PBEsol gives the band of the O-H stretch of weakly hydrogen-bonded OH bonded to Si (the lower in wavenumber of 2 such; 2 modes per cell) at the reacting site before the step O-H* + HfBr4 → O-HfBr3* + HBr on α-cristobalite SiO2(101) with 4.9 single silanols per nm² (1.6 nm² cell) (remark: not checked against measurements) an IR intensity per cell from the dynamic dipole normal to the surface of 30 km/mol.
PBEsol predicts that the band of the antisymmetric Mo-O stretch of O bonded to two Hf and Mo (mixed with the skeletal bend at Hf bonded to seven O; skeletal bend at Mo bonded to five O; the higher in wavenumber of 2 such; one mode per cell) at the reacting site after the step O-H* + O-MoO2Cl* → (O)2MoO2* + HCl (earlier: MoO2Cl2 binds at O-H and loses Cl as HCl) on hydroxylated monoclinic HfO2(001), with 7.6 bridging OH per nm² (1.1 nm² cell) (remark: not checked against measurements; the product may have lower forms; less sure, as it couples to atoms that were held; rough, from few k-points) has an in-plane infrared intensity Ix + Iy per cell of 690 km/mol.